First-principles data

compound  space group  system  theory  remark  result
rutile TiO<sub>2</sub>  -  Al<sub>Ti</sub>–H<sub>i</sub>, charge 0  r2SCAN  -  net Bader charge of one oxygen atom located 2.7 Å from the center of the defect, for the higher-valued of 2 kinds of site there -1.19 e; Bader charge of one O atom 2.8 Å from the defect center -1.18 e; average Bader charge of 2 Ti atoms 2.9 Å from the defect center 2.31 e; Bader charge of one O atom 2.9 Å from the defect center -1.28 e; Bader charge of one O atom 3.0 Å from the defect center -1.19 e; Bader charge of one O atom 3.5 Å from the defect center -1.18 e
tetragonal SrTiO<sub>3</sub>  -  La<sub>Sr</sub>–V<sub>Ti</sub>, charge -3  r2SCAN  -  Bader charge of one O atom 3.5 Å from the defect center -1.31 e; Bader charge of one O atom 3.6 Å from the defect center -1.32 e; Bader charge of one Sr atom 4.0 Å from the defect center 1.62 e; average Bader charge of 2 O atoms 4.4 Å from the defect center -1.31 e; Bader charge of one O atom 4.5 Å from the defect center -1.31 e; average Bader charge of 3 Ti atoms 4.9 Å from the defect center 2.24 e
β-Ga<sub>2</sub>O<sub>3</sub>  No. 12  Hf<sub>Ga</sub>–H<sub>i</sub>, charge 0, on the Ga site with 6 O at 1.94 to 2.07 Å, atom: O with 3 Ga at 1.87 to 1.88 Å, 2.3 Å from the defect  r2SCAN  -  O Bader charge q (ground state) -1.29 e; Δq<sub>Bader</sub>(O) relative to the pristine bulk 0.01 e
hydroxylated monoclinic HfO2(-111), with 2.3 terminal OH and 2.3 bridging OH per nm²  -  O atom (bonded to C, and to Hf of the surface; one of 2 alike) of intact adsorbed Cr(CO)6, coverage 0.76 per nm²  r2SCAN on r2SCAN+rVV10 geometries  a bond of the surface opens  ground-state QTAIM charge of O -1.24 e; net Bader charge of the core-ionized oxygen atom, core-hole charge included -0.76 e; ΔN<sub>Bader</sub> of the adsorbate (core-hole state minus ground state, overestimates charge transfer) 0.16; range of initial-state O 1s core-level shifts among like atoms (max − min) 0.07 eV
clean (-111)-oriented monoclinic ZrO<sub>2</sub> surface  -  O atom (bonded to 2 O, and to Zr of the surface) of intact adsorbed O3, coverage 0.75 per nm²  r2SCAN on r2SCAN+rVV10 geometries  less sure, as electrons probably drifted into a level that the hole pulls down  net Bader charge of the core-ionized oxygen atom, core-hole charge included -0.04 e; ΔN<sub>Bader</sub> of the adsorbate (core-hole state minus ground state, overestimates charge transfer) 0.49
bare In<sub>0.5</sub>Ga<sub>0.5</sub>As (110) substrate  -  O atom (bonded to Mo) of intact adsorbed MoO2Cl2, coverage 0.69 per nm²  r2SCAN on r2SCAN+rVV10 geometries  the alloy is an ordered stand-in; less sure, as electrons probably drifted into a level that the hole pulls down  net Bader charge of the core-ionized oxygen atom, core-hole charge included -0.53 e; ΔN<sub>Bader</sub> of the adsorbate (core-hole state minus ground state, overestimates charge transfer) 0.59
(101) surface of α-cristobalite SiO<sub>2</sub> with a single-silanol density of 4.9 nm⁻²  -  surface O atom (bonded to H and Si, and to Fe of the adsorbate; level with the adsorbate-free surface's top heavy atom) beside the adsorbed product of the step O-H* + Fe(iPr-amd)2 → O-Fe(iPr-amd)* + HiPr-amd (iPr-amd = N,N'-diisopropylacetamidinato), coverage 0.61 per nm²  r2SCAN on r2SCAN+rVV10 geometries  the product may have lower forms; less sure, as electrons probably drifted into a level that the hole pulls down  net Bader charge of the core-ionized oxygen atom, core-hole charge included -0.94 e
4H-SiC  P63mc  Al on Si's site next to interstitial O, 4H polytype, charge +1, on the Si site with 4 C at 1.88 to 1.89 Å and the C site with 4 Si at 1.88 to 1.90 Å, atom: O with 1 C at 1.34 Å, 1 Si at 1.72 Å and 1 Al at 1.91 Å, part of the defect  r2SCAN  -  O Bader charge q (ground state) -1.50 e
amorphous InGaZnO4 with 6.9 OH per nm²  -  O atom (in Cl2HOSi; bonded to H and Si; donating an H bond to O) of the adsorbed product of the step O-SiCl3* + H2O → O-SiCl2(OH)* + HCl (earlier: SiCl4 binds at O-H and loses Cl as HCl), coverage 0.86 per nm²  r2SCAN on r2SCAN+rVV10 geometries  one small patch, and a learned potential made the glass; the surface is metastable, as it has a lower form; the product may have lower forms  ground-state QTAIM charge of O -1.49 e; net Bader charge of the core-ionized oxygen atom, core-hole charge included -0.84 e; ΔN<sub>Bader</sub> of the adsorbate (core-hole state minus ground state, overestimates charge transfer) 0.17
clean W(110) surface  -  O atom (in CO; bonded to C, and to W of the surface; one of 2 alike) of the adsorbed product of the step Co(C5H5)(CO)* → Co(C5H5)* + CO* (earlier: CoCp(CO)2 dissociates at its bond to CO), coverage 0.88 per nm²  r2SCAN on r2SCAN+rVV10 geometries  the product may have lower forms  ground-state QTAIM charge of O -1.18 e; net Bader charge of the core-ionized oxygen atom, core-hole charge included -0.78 e; ΔN<sub>Bader</sub> of the adsorbate (core-hole state minus ground state, overestimates charge transfer) 0.91; range of initial-state O 1s core-level shifts among like atoms (max − min) 0.21 eV
amorphous Ta<sub>2</sub>O<sub>5</sub> surface at a coverage of 4.7 OH per nm²  -  surface O atom (bonded to 2 Ta; 1.9 Å below the adsorbate-free surface's top heavy atom) beside the adsorbed product of the step O-H* + O-AlMe(OiPr)* → (O)2Al(OiPr)* + CH4 (earlier: AlMe2(OiPr) monomer binds at O-H and loses Me as CH4), coverage 0.79 per nm²  r2SCAN on r2SCAN+rVV10 geometries  one small patch, and a learned potential made the glass; the surface is metastable, as it has a lower form; the product may have lower forms  ground-state QTAIM charge of O -1.15 e; net Bader charge of the core-ionized oxygen atom, core-hole charge included -0.71 e
hydroxylated wurtzite ZnO(0001) (5.6 bridging OH/nm²)  -  surface O atom (bonded to H and Zn, and to Ga of the adsorbate; 0.5 Å above the adsorbate-free surface's top heavy atom) beside the adsorbed product of the step O-GaMe2* + H2O → O-GaMe(OH)* + CH4 (earlier: GaMe3 binds at O-H and loses Me as CH4), coverage 0.92 per nm²  r2SCAN on r2SCAN+rVV10 geometries  the slab has an unscreened polarization field; the product may have lower forms  ground-state QTAIM charge of O -1.30 e; net Bader charge of the core-ionized oxygen atom, core-hole charge included -0.81 e
Ge(100)-(2×1), with one OH and one H on each dimer, and every OH on the same side of the row  -  surface O atom (bonded to H, and to Zn of the adsorbate; 0.7 Å below the adsorbate-free surface's top heavy atom) beside reacted ZnEt2 (split into C2H6OZn (with OH from the slab, on O) and C2H5 (on Ge)), coverage 0.78 per nm²  r2SCAN on r2SCAN+rVV10 geometries  other products may be lower  ground-state QTAIM charge of O -1.28 e; net Bader charge of the core-ionized oxygen atom, core-hole charge included -1.01 e
C-type Y<sub>2</sub>O<sub>3</sub>  -  Al<sub>Y</sub>–V<sub>O</sub>, charge +2, on the Y site with 6 O at 2.25 to 2.33 Å  r2SCAN  -  Bader charge of one O atom 1.7 Å from the defect center -1.58 e; Bader charge of one O atom 1.8 Å from the defect center -1.59 e; Bader charge of one O atom 2.6 Å from the defect center -1.55 e; Bader charge of one Y atom 3.0 Å from the defect center 2.17 e; net Bader charge of one oxygen atom located 3.0 Å from the center of the defect, for the lower-valued of 2 kinds of site there -1.56 e; net Bader charge of one oxygen atom located 3.0 Å from the center of the defect, for the higher-valued of 2 kinds of site there -1.43 e
(10-10) surface of β-Si<sub>3</sub>N<sub>4</sub> with NH<sub>2</sub> and NH coverages of 4.5 and 4.5 nm⁻²  -  O atom (in CHO2; bonded to C, and to Si of the surface) of the adsorbed product of the step NH2* + HCOOH → O2CH* + NH3, coverage 0.76 per nm²  r2SCAN on r2SCAN+rVV10 geometries  the product may have lower forms  ground-state QTAIM charge of O -1.41 e; net Bader charge of the core-ionized oxygen atom, core-hole charge included -0.82 e; ΔN<sub>Bader</sub> of the adsorbate (core-hole state minus ground state, overestimates charge transfer) 0.21
hydroxylated (0001) surface of hexagonal La<sub>2</sub>O<sub>3</sub> with 10.0 OH groups per nm²  -  O atom (in C7H12NOZr; bonded to H and Zr; accepting 2 H bonds from O) of the adsorbed product of the step O-Zr(C5H5)(NMe2)2* + H2O → O-Zr(C5H5)(NMe2)(OH)* + HNMe2 (earlier: ZrCp(NMe2)3 binds at O-H and loses NMe2 as HNMe2), coverage 0.83 per nm²  r2SCAN on r2SCAN+rVV10 geometries  one of several forms of this termination; the surface is metastable, as it has a lower form; the product may have lower forms; a little less sure, as it converged slowly  net Bader charge of the core-ionized oxygen atom, core-hole charge included -0.84 e; ΔN<sub>Bader</sub> of the adsorbate (core-hole state minus ground state, overestimates charge transfer) 0.18
orthorhombic Hf0.5Zr0.5O2 between W(001) electrodes with 6.0 more O per nm²  -  O atom (bonded to 2 W at 2.03 to 2.45 Å and 2 Hf at 2.12 to 2.35 Å; 2.4 Å from the defect's centre; 1.7 Å into the orthorhombic Hf0.5Zr0.5O2 from the electrode's outer plane that the polarization points away from) at interstitial H (0.9 Å outside the electrode's outer plane that the polarization points away from) in a stack  r2SCAN  one small model of the interface; the stack has a lower, rebuilt form  ground-state QTAIM charge of O -1.27 e; electron gain Δn at the core-hole site (bands within ~1 eV of E<sub>F</sub>) -0.02
hydroxylated α-Al<sub>2</sub>O<sub>3</sub>(0001) surface with 5.1 terminal and 5.1 bridging OH groups per nm²  -  surface O atom (bonded to 2 H and Al; donating an H bond to O; 0.3 Å below the adsorbate-free surface's top heavy atom) beside intact adsorbed EtOH, coverage 0.73 per nm²  r2SCAN on r2SCAN+rVV10 geometries  a bond of the surface opens  ground-state QTAIM charge of O -1.37 e; net Bader charge of the core-ionized oxygen atom, core-hole charge included -0.85 e
bare GaN(10-10)  -  O atom (in O4Ru; bonded to Ru, and to 2 Ga of the surface) of reacted RuO4 (split into O3Ru (on Ga and N) and O (on Ga)), coverage 1.01 per nm²  r2SCAN on r2SCAN+rVV10 geometries  other products may be lower; less sure, as electrons probably drifted into a level that the hole pulls down  net Bader charge of the core-ionized oxygen atom, core-hole charge included -0.74 e; ΔN<sub>Bader</sub> of the adsorbate (core-hole state minus ground state, overestimates charge transfer) 0.49
MgO  No. 225  B<sub>Mg</sub>–Ga<sub>Mg</sub>, charge +2  r2SCAN  -  average Bader charge of 2 O atoms 1.6 Å from the defect center -1.55 e; Bader charge of one O atom 1.9 Å from the defect center -1.67 e; Bader charge of one O atom 2.6 Å from the defect center -1.59 e; average Bader charge of 3 O atoms 2.7 Å from the defect center -1.66 e; Bader charge of one O atom 3.0 Å from the defect center -1.59 e; average Bader charge of 2 Mg atoms 3.6 Å from the defect center 1.67 e
C-type Sc<sub>2</sub>O<sub>3</sub>  -  Al<sub>Sc</sub>–H<sub>i</sub>, charge +1, on the Sc site with 6 O at 2.12 Å  r2SCAN  -  Bader charge of one O atom 1.1 Å from the defect center -1.48 e; Bader charge of one O atom 1.8 Å from the defect center -1.46 e; Bader charge of one O atom 2.1 Å from the defect center -1.46 e; Bader charge of one O atom 2.4 Å from the defect center -1.46 e; Bader charge of one O atom 2.6 Å from the defect center -1.47 e; Bader charge of one Sc atom 2.7 Å from the defect center 2.07 e
Mo(110) with half a monolayer of O adsorbed at three-fold hollows in a (2×1) pattern  -  O atom (bonded to C, and to 2 Mo of the surface; one of 2 alike) of intact adsorbed tricarbonyl(1,3-cyclohexadiene)ruthenium, coverage 0.89 per nm²  r2SCAN on r2SCAN+rVV10 geometries  a bond of the surface opens  ground-state QTAIM charge of O -1.14 e; net Bader charge of the core-ionized oxygen atom, core-hole charge included -0.76 e; ΔN<sub>Bader</sub> of the adsorbate (core-hole state minus ground state, overestimates charge transfer) 0.83; range of initial-state O 1s core-level shifts among like atoms (max − min) 0.26 eV
alpha-SnO  P4/nmm  K on Sn's site next to interstitial H, charge 0  r2SCAN  -  Bader charge of one O atom 3.4 Å from the defect center -1.31 e; average Bader charge of 2 Sn atoms 4.0 Å from the defect center 1.32 e; Bader charge of one O atom 4.1 Å from the defect center -1.32 e; Bader charge of one Sn atom 4.3 Å from the defect center 1.31 e; Bader charge of one Sn atom 4.5 Å from the defect center 1.32 e; Bader charge of one Sn atom 4.7 Å from the defect center 1.31 e
ordered Hf<sub>0.5</sub>Zr<sub>0.5</sub>O<sub>2</sub>  No. 7  La<sub>Zr</sub>–V<sub>O</sub>, polar orthorhombic phase, Hf and Zr in alternate (001) planes, charge +1, on the O site with 2 Zr at 2.04 to 2.16 Å and 1 Hf at 2.13 Å  r2SCAN  -  Bader charge of one O atom 3.7 Å from the defect center -1.35 e; average Bader charge of 2 O atoms 4.8 Å from the defect center -1.33 e; Bader charge of one O atom 4.9 Å from the defect center -1.32 e; Bader charge of one Hf atom 5.3 Å from the defect center 2.66 e
clean NiSi(010) slab (Miller indices referred to the Pnma cell with b shortest)  -  O atom (bonded to C and Ti, and to Ni of the surface) of intact adsorbed Ti(OiPr)4, coverage 0.44 per nm²  r2SCAN on r2SCAN+rVV10 geometries  the thin slab distorts; the surface is metastable, as it has a lower form; partly dissociated, with a bond stretched by over 18%  ground-state QTAIM charge of O -1.15 e; net Bader charge of the core-ionized oxygen atom, core-hole charge included -0.74 e; ΔN<sub>Bader</sub> of the adsorbate (core-hole state minus ground state, overestimates charge transfer) 0.62
θ-TaN(0001), with a full layer of NH in the places of the next N  -  O atom (in ClMoO2; bonded to Mo; accepting 2 H bonds from N; one of 2 alike) of the adsorbed product of the step N-H* + MoO2Cl2 → N-MoO2Cl* + HCl, coverage 1.12 per nm²  r2SCAN on r2SCAN+rVV10 geometries  an idealized termination; the program warned about the relaxation's electronic state; the product may have lower forms  ground-state QTAIM charge of O -0.88 e; net Bader charge of the core-ionized oxygen atom, core-hole charge included -0.62 e; ΔN<sub>Bader</sub> of the adsorbate (core-hole state minus ground state, overestimates charge transfer) 0.77
HfSiO4  I41/amd  P on Si's site next to Y on Hf's site, charge 0  r2SCAN  -  average Bader charge of 2 O atoms 1.3 Å from the defect center -1.50 e; average Bader charge of 2 O atoms 2.4 Å from the defect center -1.51 e; average Bader charge of 2 O atoms 2.8 Å from the defect center -1.48 e; average Bader charge of 2 O atoms 2.9 Å from the defect center -1.50 e; average Bader charge of 2 O atoms 3.7 Å from the defect center -1.50 e; Bader charge of one Si atom 4.5 Å from the defect center 3.19 e
Ir(111)-(2×2)-O (θ = 1/4, fcc sites)  -  surface O atom (bonded to 2 Ir, and to Ru of the adsorbate; 0.4 Å above the adsorbate-free surface's top heavy atom) beside the adsorbed product of the step Ru(EtCp)2 → Ru(EtCp)* + EtCp*, coverage 0.98 per nm²  r2SCAN on r2SCAN+rVV10 geometries  the product may have lower forms  ground-state QTAIM charge of O -0.83 e; net Bader charge of the core-ionized oxygen atom, core-hole charge included -0.65 e